According to DFT (r2SCAN), a (100) film of Au₂Ag₁₂In₅ (ca. 13 Å thick, in the ordered crystal's own setting, outermost In sites occupied by Al) has a density of states within about 0.2 eV of the Fermi level of 0.312 states/eV per atom.
According to v2-sregTM, the (010) surface of SrAu2AgGe (Imm2) (9.0 Å film) has a density of states within about 0.2 eV of the Fermi level of 0.429 states/eV per atom.
According to hybrid DFT (HSE06), a (100)-oriented tetragonal LaRhPF surface (P4/nmm, tetragonal) (7.8 Å thick film) has a density of states within about 0.2 eV of the Fermi level of 0.287 states/eV per atom.
According to hybrid DFT (HSE06), trigonal SrMgIrO₆ (P312, trigonal) has a density of states within about 0.2 eV of the Fermi level of 0.377 states/eV per atom.
At the DFT (LDA) level, a (110)-oriented orthorhombic ordered Hf₀.₅Ti₀.₅Si₂ surface (Pmma, orthorhombic) (7.6 Å thick film) shows a density of states within about 0.2 eV of the Fermi level of 0.421 states/eV per atom.
At the DFT (PBEsol) level, a (100)-oriented tetragonal TiRuAgAl surface (I4̄m2, tetragonal) (3.7 Å thick film) (remark: doubtful) shows a density of states within about 0.2 eV of the Fermi level of 0.552 states/eV per atom.
At the DFT (r2SCAN) level, a (100)-oriented tetragonal LaAu₂GaSi surface (P4/nmm, tetragonal) (10.8 Å thick film) shows a density of states within about 0.2 eV of the Fermi level of 0.447 states/eV per atom.
At the DFT (r2SCAN) level, a (100)-oriented tetragonal ZrTa₂WC₄ surface (I4̄m2, tetragonal) (11.2 Å thick film) shows a density of states within about 0.2 eV of the Fermi level of 0.300 states/eV per atom.
At the DFT (PBEsol) level, a sheet of HfMoSn2Se8 (C2/m) (1 layer) (remark: not the ground state) shows a density of states within about 0.2 eV of the Fermi level of 0.550 states/eV per atom and a largest spin moment on one atom of 0.000 μB.
According to HSE12s, a (110)-oriented tetragonal Sc₅ZrIn₄ surface (P4/mmm, tetragonal) (4.6 Å thick film) has a density of states within about 0.2 eV of the Fermi level of 0.804 states/eV per atom.
According to DFT (r2SCAN), the (001) surface of Nb5Se4 (I4/m) (6.8 Å film) has a density of states within about 0.2 eV of the Fermi level of 0.525 states/eV per atom.
At the rev-vdW-DF2 level, a (110)-oriented tetragonal MgTaRh₂ surface (P4/mmm, tetragonal) (6.4 Å thick film) shows a density of states within about 0.2 eV of the Fermi level of 0.819 states/eV per atom.